First-principles data

With PBEsol, we obtain for ordered Mg0.5Zn1.5LaAl2 [No. 115] a computed band gap of 0.00 eV.